Computed values

crystal & system & functional & remark & result \\
\hline
C$_2$H$_6$ adsorbed at the bare (111) facet of Cu$_2$O & molecularly adsorbed at 0.81 per nm² & r2SCAN+rVV10 & - & surface deformation energy 0.18 eV; energy cost of distorting the adsorbate from its free geometry to its adsorbed geometry 0.06 eV; interaction energy (E$_{int}$) of the distorted fragments, adsorbate and surface -0.73 eV; nonlocal vdW term of the adsorption energy -0.22 eV \\
Si2Cl6 adsorbed on bare TiN(100) & coverage 0.86 per nm², intact & r2SCAN+rVV10 & partly dissociated, with a bond stretched by over 18% & surface deformation energy 1.28 eV; energy cost of distorting the adsorbate from its free geometry to its adsorbed geometry 6.00 eV; interaction energy (E$_{int}$) of the distorted fragments, adsorbate and surface -10.31 eV; nonlocal vdW term of the adsorption energy -0.95 eV \\
aniline adsorbed on amorphous Al2O3 with 7.2 OH per nm² & coverage 0.90 per nm², intact & r2SCAN+rVV10 & one small patch, and a learned potential made the glass; the surface is metastable, as it has a lower form & surface deformation energy 0.40 eV; energy cost of distorting the adsorbate from its free geometry to its adsorbed geometry 0.06 eV; interaction energy (E$_{int}$) of the distorted fragments, adsorbate and surface -1.90 eV; nonlocal vdW term of the adsorption energy -0.40 eV \\
EtNH2 adsorbed on Si(100)-(2×1), with one H on each dimer atom & coverage 0.85 per nm², intact & r2SCAN+rVV10 & - & surface deformation energy 0.02 eV; energy cost of distorting the adsorbate from its free geometry to its adsorbed geometry 0.00 eV; interaction energy (E$_{int}$) of the distorted fragments, adsorbate and surface -0.34 eV; nonlocal vdW term of the adsorption energy -0.20 eV \\
AlMe2Cl adsorbed on a free monolayer of MoS2, with one top S in 16 missing & molecularly adsorbed at 0.72 per nm² & r2SCAN+rVV10 & - & surface deformation energy 0.01 eV; energy cost of distorting the adsorbate from its free geometry to its adsorbed geometry 0.14 eV; interaction energy (E$_{int}$) of the distorted fragments, adsorbate and surface -0.86 eV; nonlocal vdW term of the adsorption energy -0.37 eV \\
NEt3 adsorbed on dried amorphous SiO2, with strained, exposed Si and 1.4 free OH per nm² & molecularly adsorbed at 0.69 per nm² & r2SCAN+rVV10 & one small patch, and a learned potential made the glass; the surface is metastable, as it has a lower form & surface deformation energy 1.32 eV; energy cost of distorting the adsorbate from its free geometry to its adsorbed geometry 0.46 eV; interaction energy (E$_{int}$) of the distorted fragments, adsorbate and surface -3.61 eV; nonlocal vdW term of the adsorption energy -0.52 eV \\
CO2 adsorbed on chlorinated monoclinic HfO2(-111), with 2.3 terminal Cl and 6.9 bridging Cl per nm² & coverage 0.76 per nm², intact & r2SCAN+rVV10 & - & surface deformation energy 0.00 eV; energy cost of distorting the adsorbate from its free geometry to its adsorbed geometry 0.00 eV; interaction energy (E$_{int}$) of the distorted fragments, adsorbate and surface -0.24 eV; nonlocal vdW term of the adsorption energy -0.13 eV; change in zero-point energy upon adsorption 0.02 eV; highest normal-mode wavenumber of the adsorbate in the harmonic approximation 2407 cm⁻¹ \\
SiMe3(NMe2) adsorbed on bare MgO(100) & coverage 0.71 per nm², intact & r2SCAN+rVV10 & - & surface deformation energy 0.11 eV; energy cost of distorting the adsorbate from its free geometry to its adsorbed geometry 0.25 eV; interaction energy (E$_{int}$) of the distorted fragments, adsorbate and surface -1.23 eV; nonlocal vdW term of the adsorption energy -0.48 eV \\
MeOH adsorbed on diamond(100)-(2×1), with one H on each dimer atom & molecularly adsorbed at 0.99 per nm² & r2SCAN+rVV10 & - & surface deformation energy 0.00 eV; energy cost of distorting the adsorbate from its free geometry to its adsorbed geometry 0.00 eV; interaction energy (E$_{int}$) of the distorted fragments, adsorbate and surface -0.22 eV; nonlocal vdW term of the adsorption energy -0.14 eV; change in zero-point energy upon adsorption 0.02 eV; highest normal-mode wavenumber of the adsorbate in the harmonic approximation 3780 cm⁻¹ \\
hexafluoroacetylacetone (enol) adsorbed on 4H-SiC(0001), with one H on each top Si atom & molecularly adsorbed at 1.02 per nm² & r2SCAN+rVV10 & - & surface deformation energy 0.00 eV; energy cost of distorting the adsorbate from its free geometry to its adsorbed geometry 0.01 eV; interaction energy (E$_{int}$) of the distorted fragments, adsorbate and surface -0.44 eV; nonlocal vdW term of the adsorption energy -0.37 eV \\
Hf(OtBu)4 adsorbed on Ru(0001), with a quarter layer of O in hcp hollows (2×2) & coverage 0.57 per nm², intact & r2SCAN+rVV10 & a bond of the surface opens & surface deformation energy 0.93 eV; energy cost of distorting the adsorbate from its free geometry to its adsorbed geometry 2.70 eV; interaction energy (E$_{int}$) of the distorted fragments, adsorbate and surface -5.56 eV; nonlocal vdW term of the adsorption energy -1.90 eV \\
CF$_2$ adsorbate on dimerized Si$_{0.5}$Ge$_{0.5}$(100), 2×1 reconstruction, every dimer atom carrying exactly one Cl & molecularly adsorbed at 0.82 per nm² & r2SCAN+rVV10 & one random arrangement of the alloy; at best metastable, as a reacted form is lower in r2SCAN+rVV10 & surface deformation energy 0.07 eV; energy cost of distorting the adsorbate from its free geometry to its adsorbed geometry 0.00 eV; interaction energy (E$_{int}$) of the distorted fragments, adsorbate and surface -0.23 eV; nonlocal vdW term of the adsorption energy -0.14 eV; change in zero-point energy upon adsorption 0.04 eV; highest normal-mode wavenumber of the adsorbate in the harmonic approximation 1207 cm⁻¹ \\
Si(nPr)Cl3 adsorbed on Mo(110), with half a layer of O in threefold hollows (2×1) & coverage 0.89 per nm², intact & r2SCAN+rVV10 & at best metastable, as a reacted form is lower in r2SCAN+rVV10 & surface deformation energy 0.02 eV; energy cost of distorting the adsorbate from its free geometry to its adsorbed geometry 0.04 eV; interaction energy (E$_{int}$) of the distorted fragments, adsorbate and surface -0.88 eV; nonlocal vdW term of the adsorption energy -0.60 eV \\
HfCp2Cl2 adsorbed on β-Si3N4(0001) with 6.0 F and 6.0 NH per nm² & molecularly adsorbed at 0.67 per nm² & r2SCAN+rVV10 & - & surface deformation energy 0.04 eV; energy cost of distorting the adsorbate from its free geometry to its adsorbed geometry 0.01 eV; interaction energy (E$_{int}$) of the distorted fragments, adsorbate and surface -0.76 eV; nonlocal vdW term of the adsorption energy -0.47 eV \\
Al(OiPr)3 adsorbed on bare Cu(111) & molecularly adsorbed at 0.67 per nm² & r2SCAN+rVV10 & - & surface deformation energy 0.20 eV; energy cost of distorting the adsorbate from its free geometry to its adsorbed geometry 1.31 eV; interaction energy (E$_{int}$) of the distorted fragments, adsorbate and surface -3.77 eV; nonlocal vdW term of the adsorption energy -0.99 eV \\
atomic Cl adsorbed on fluorinated monoclinic ZrO2(-111), with 18.0 F per nm² & coverage of 0.75 nm⁻² & r2SCAN+rVV10 & the surface is metastable, as it has a lower form & surface deformation energy 0.22 eV; interaction energy (E$_{int}$) of the distorted fragments, adsorbate and surface -0.66 eV; nonlocal vdW term of the adsorption energy -0.18 eV; change in zero-point energy upon adsorption 0.02 eV; highest normal-mode wavenumber of the adsorbate in the harmonic approximation 137 cm⁻¹ \\
acetic acid adsorbed on a free monolayer of WS2 & molecularly adsorbed at 0.72 per nm² & r2SCAN+rVV10 & - & surface deformation energy 0.00 eV; energy cost of distorting the adsorbate from its free geometry to its adsorbed geometry 0.00 eV; interaction energy (E$_{int}$) of the distorted fragments, adsorbate and surface -0.31 eV; nonlocal vdW term of the adsorption energy -0.21 eV \\
atomic N adsorbed on Ge(100)-(2×1), with one Cl on each dimer atom & coverage 0.78 per nm² & r2SCAN+rVV10 & distant slab atoms move, so it may depend on the cell's size; a bond of the surface opens & surface deformation energy 2.18 eV; interaction energy (E$_{int}$) of the distorted fragments, adsorbate and surface -5.67 eV; nonlocal vdW term of the adsorption energy -0.13 eV; change in zero-point energy upon adsorption 0.09 eV; highest normal-mode wavenumber of the adsorbate in the harmonic approximation 655 cm⁻¹ \\
In(acac)3 adsorbed on bare wurtzite ZnO(10-10) & coverage 0.54 per nm², intact & r2SCAN+rVV10 & partly dissociated, with a bond stretched by over 18% & surface deformation energy 1.61 eV; energy cost of distorting the adsorbate from its free geometry to its adsorbed geometry 3.85 eV; interaction energy (E$_{int}$) of the distorted fragments, adsorbate and surface -9.56 eV; nonlocal vdW term of the adsorption energy -1.28 eV \\
Zr(NMe2)4 adsorbed on hydroxylated hexagonal La2O3(0001), with 10.0 OH per nm² & molecularly adsorbed at 0.83 per nm² & r2SCAN+rVV10 & one of several forms of this termination; the surface is metastable, as it has a lower form & surface deformation energy 1.08 eV; energy cost of distorting the adsorbate from its free geometry to its adsorbed geometry 2.46 eV; interaction energy (E$_{int}$) of the distorted fragments, adsorbate and surface -5.67 eV; nonlocal vdW term of the adsorption energy -0.92 eV \\
InMe3 adsorbed on chlorinated rutile TiO2(110), with 2.6 terminal Cl and 2.6 bridging Cl per nm² & molecularly adsorbed at 0.87 per nm² & r2SCAN+rVV10 & partly dissociated, with a bond stretched by over 18%; at best metastable, as a reacted form is lower in r2SCAN+rVV10 & surface deformation energy 1.54 eV; energy cost of distorting the adsorbate from its free geometry to its adsorbed geometry 2.43 eV; interaction energy (E$_{int}$) of the distorted fragments, adsorbate and surface -5.33 eV; nonlocal vdW term of the adsorption energy -0.46 eV \\
SiH$_2$Cl$_2$ adsorbed on the clean α-MoO$_3$(010) surface & molecularly adsorbed at 0.77 per nm² & r2SCAN+rVV10 & at best metastable, as a reacted form is lower in r2SCAN+rVV10 & surface deformation energy 0.01 eV; energy cost of distorting the adsorbate from its free geometry to its adsorbed geometry 0.00 eV; interaction energy (E$_{int}$) of the distorted fragments, adsorbate and surface -0.32 eV; nonlocal vdW term of the adsorption energy -0.23 eV; change in zero-point energy upon adsorption 0.02 eV; highest normal-mode wavenumber of the adsorbate in the harmonic approximation 2286 cm⁻¹ \\
SiH$_2$ on clean C54-TiSi$_2$(001) & molecularly adsorbed at 0.64 per nm² & r2SCAN+rVV10 & the thin slab distorts; the surface is metastable, as it has a lower form & surface deformation energy 0.35 eV; energy cost of distorting the adsorbate from its free geometry to its adsorbed geometry 0.14 eV; interaction energy (E$_{int}$) of the distorted fragments, adsorbate and surface -4.30 eV; nonlocal vdW term of the adsorption energy -0.19 eV; change in zero-point energy upon adsorption 0.13 eV; highest normal-mode wavenumber of the adsorbate in the harmonic approximation 2177 cm⁻¹ \\
adsorbed HCHO on the distorted bare c-TaN(100) surface & molecularly adsorbed at 0.65 per nm² & r2SCAN+rVV10 & the thin slab distorts; the surface is metastable, as it has a lower form & surface deformation energy 0.88 eV; energy cost of distorting the adsorbate from its free geometry to its adsorbed geometry 2.77 eV; interaction energy (E$_{int}$) of the distorted fragments, adsorbate and surface -6.40 eV; nonlocal vdW term of the adsorption energy -0.20 eV; change in zero-point energy upon adsorption 0.08 eV; highest normal-mode wavenumber of the adsorbate in the harmonic approximation 2999 cm⁻¹ \\
MgCp2 adsorbed on bare NiAl(110) & molecularly adsorbed at 1.08 per nm² & r2SCAN+rVV10 & partly dissociated, with a bond stretched by over 18% & surface deformation energy 0.25 eV; energy cost of distorting the adsorbate from its free geometry to its adsorbed geometry 2.99 eV; interaction energy (E$_{int}$) of the distorted fragments, adsorbate and surface -4.08 eV; nonlocal vdW term of the adsorption energy -0.72 eV \\